Computed values

Na2SrSnCl6 (#146), neutral vacant Na site (site 1 of 2), 30-atom cell / PBEsol / total spin moment ms of the cell: 1 μB / maximum local spin moment: 0.277 μB
TiSiC2 (#115), substitutional N on the C site, 1 in 16 / r²SCAN (remark: doubtful) / total spin moment ms of the cell: 0.244 μB / maximum local spin moment: 0.027 μB
TaAgS2 (P63/mmc), neutral Ta vacancy, 32-atom cell / PBEsol (remark: doubtful: the moment doesn't fit the electron count, so bands are partly filled on this k-mesh) / total spin moment ms of the cell: 0.536 μB / maximum local spin moment: 0.049 μB
K2MgSnTe4 (#121), neutral vacant Mg site, 32-atom cell / r²SCAN (remark: doubtful) / total spin moment ms of the cell: 2 μB
SrCaMnSe3 (#63), substitutional Cl on the Se site (6-fold site), 1 in 18 / HISS (remark: not the ground state; doubtful: the run may have ended in a false, metastable or unconverged electronic or spin state) / total spin moment ms of the cell: 31 μB / maximum local spin moment: 4.506 μB
ilmenite LiNbO3, substitutional Sn on the Nb site, 1 in 8 / r2SCAN+D3(BJ)-ATM / total spin moment ms of the cell: 1 μB / maximum local spin moment: 0.221 μB
Ba2TiRuO6 (#139), neutral native O interstitial, 30-atom cell / HSE03 / total spin moment ms of the cell: 6 μB / maximum local spin moment: 1.245 μB
Y7FeI12 (R-3), Zr substituting for Y (6-fold site), 1 in 14 / BEEF-vdW / total spin moment ms of the cell: 1 μB / maximum local spin moment: 1.135 μB
K3Ta2BiO9 (#164), substitutional Zr on the Ta site, 1 in 4 / optB88-vdW (remark: doubtful) / total spin moment ms of the cell: 0.208 μB / maximum local spin moment: 0.027 μB
In8P3As5 (#160), neutral vacant In site (site 5 of 8), 48-atom cell / r2SCAN+D4 (remark: doubtful: the moment doesn't fit the electron count, so bands are partly filled on this k-mesh) / total spin moment ms of the cell: 1.952 μB / maximum local spin moment: 0.420 μB
Ga2Al4AsSb5 (#156), substitutional Mg on the Al site (site 2 of 4), 1 in 16 / PBEsol+D3(BJ) (remark: doubtful) / total spin moment ms of the cell: 0.377 μB / maximum local spin moment: 0.031 μB
Mg2Cd3SSe4 (#44), substitutional As on the Se site (next to 1 Cd and 3 Mg), 1 in 12 / PBEsol (remark: doubtful: it relaxed to a cell whose proportions differ from the given one's by over 8%) / total spin moment ms of the cell: 0.671 μB / maximum local spin moment: 0.209 μB
CrAuSe4 (#10), substitutional Mo on the Cr site, 1 in 4 / r²SCAN / total spin moment ms of the cell: 0.001 μB / maximum local spin moment: 3.047 μB
ScTaO4 (#4), substitutional N on the O site (site 4 of 4), 12.5% N / WC / total spin moment ms of the cell: 1 μB / maximum local spin moment: 0.250 μB
Cd7ZnSeTe7 (#8), substitutional Sb on the Te site (site 3 of 7), 1 in 21 / mBEEF (remark: doubtful: the moment doesn't fit the electron count, so bands are partly filled on this k-mesh) / total spin moment ms of the cell: 0.568 μB / maximum local spin moment: 0.098 μB
KYRuH6 (F-43m), Sr substituting for K, 1 in 8 / LDA (remark: doubtful) / total spin moment ms of the cell: 0.018 μB / maximum local spin moment: 0.001 μB
YHBrI (#186), substitutional Se on the Br site, 1 in 8 / SCAN+rVV10 (remark: doubtful) / total spin moment ms of the cell: 0.997 μB / maximum local spin moment: 0.337 μB
InGa5Al2N8 (P3m1), neutral Cu interstitial, 48-atom cell / r²SCAN (remark: doubtful) / total spin moment ms of the cell: 0.125 μB / maximum local spin moment: 0.011 μB
Cs2TeCl4Br2 (I4/mmm), neutral Br vacancy, 36-atom cell / LDA / total spin moment ms of the cell: 1 μB / maximum local spin moment: 0.576 μB
InGa5S6 (#156), substitutional Ge on the In site, 1 in 4 / LDA (remark: doubtful: the moment doesn't fit the electron count, so bands are partly filled on this k-mesh) / total spin moment ms of the cell: 0.555 μB / maximum local spin moment: 0.166 μB
K2NaYI6 (#146), substitutional S on the I site (site 2 of 2), 1 in 18 / r2SCAN+rVV10 / total spin moment ms of the cell: 1 μB / maximum local spin moment: 0.641 μB
InAlSe3, substitutional As on the Se site (next to 3 Al) in a sheet, 8.33% As / r²SCAN (remark: doubtful: the moment doesn't fit the electron count, so bands are partly filled on this k-mesh) / total spin moment ms of the cell: 0.778 μB / maximum local spin moment: 0.122 μB
BaIn2O4 (#141), substitutional P on the O site, 1 in 16 / mBEEF / total spin moment ms of the cell: 1 μB / maximum local spin moment: 0.322 μB
Ag4TeO4S (#198), substitutional C on the S site, 1 in 4 / r²SCAN (remark: doubtful: the moment doesn't fit the electron count, so bands are partly filled on this k-mesh) / total spin moment ms of the cell: 1.821 μB / maximum local spin moment: 0.185 μB
La4Ni3CO7 (#71), far pair / r²SCAN (remark: doubtful) / total spin moment ms of the cell: 5.106 μB
4H-ZnS (#186), substitutional Nb on the Zn site (site 2 of 2), 1 in 16 / r²SCAN / total spin moment ms of the cell: 2.938 μB / maximum local spin moment: 1.657 μB
CsRhSe2 (#160), neutral Cu in an interstitial position, 28-atom cell / r²SCAN / total spin moment ms of the cell: 1.001 μB / maximum local spin moment: 0.141 μB
beta-KP2SbSe6 (#4), substitutional Sr on the K site, 1 in 4 / r2SCAN+rVV10 / total spin moment ms of the cell: 1 μB / maximum local spin moment: 0.319 μB
scheelite-type BaMoO4, substitutional Gd on the Mo site, 1 in 4 / PBEsol+SOC / total spin moment ms of the cell: 3.961 μB / maximum local spin moment: 6.479 μB / highest atom-resolved orbital moment mL in absolute value: 0.099 μB
RbNbAsO5Cl (#129), substitutional Zr on the Nb site, 1 in 4 / vdW-DF-cx / total spin moment ms of the cell: 1 μB / maximum local spin moment: 0.476 μB
RbGd2CuS4 (#63), substitutional Lu on the Gd site, 25% Lu / r²SCAN / total spin moment ms of the cell: 21 μB / maximum local spin moment: 6.989 μB
wurtzite InN, neutral vacant In site, 36-atom cell / LDA / total spin moment ms of the cell: 2.995 μB / maximum local spin moment: 0.728 μB